First-principles data

Zr5Al4(11-22) surface in P63/mcm by r2SCAN → work function Φ 4.0 eV
A15 niobium metal(310) surface by r2SCAN → work function Φ 3.9 eV [observed: Nb (Im-3m): work function 4.18 eV (single crystal, (310) face, thermionic emission)]
Li8Ag5 γ-brass(310) surface by r2SCAN → work function Φ 3.1 eV
Co2Ni5(010) surface in C2/c by r2SCAN → work function Φ 4.8 eV
BaFe2Al9(10-10) surface in P6/mmm by r2SCAN → work function Φ 3.5 eV
IrO2 (iridium dioxide) in P42/mnm, (310) slab by r2SCAN → work function Φ 5.8 eV
TlPb4Se5(001) surface in I4/mmm by r2SCAN+rVV10 → work function Φ 4.7 eV
NiRh3Cd2 in R-3m, (01-12) surface, no spin by r2SCAN → work function Φ 4.5 eV
TiZn2Ga(101) surface in P4/mmm by r2SCAN → work function Φ 4.2 eV
B2 nickel monosilicide(100) surface, spin polarization neglected by r2SCAN → work function Φ 5.0 eV [observed: NiSi (Pnma): work function 4.82 eV]
A15 Ta3Sn(221) surface by r2SCAN+rVV10 → work function Φ 4.1 eV
Fe2AlB2 MAB phase(061) surface by r2SCAN → work function Φ 4.6 eV